First-principles data

- bare Ru(0001), reaction C2F3O2* + H2O → CF3COOH + OH* at a full inhibitor layer of CF3COOH (bound by CF3COOH → C2O2F3* + ½ H2; 6.3 per nm²), 1.57 nm² cell: rev-vdW-DF2//r2SCAN+rVV10 (remark: r2SCAN+rVV10 missed its lab check on layers' densities and losses) activation barrier (from the adsorbed state) 1.15 eV, transition-state energy (relative to the separated reactants) 0.09 eV, reaction energy (from the separated reactants to the adsorbed products) -0.06 eV, reaction energy (from the separated reactants to the separated products) -0.53 eV, desorption energy of the gaseous product -0.47 eV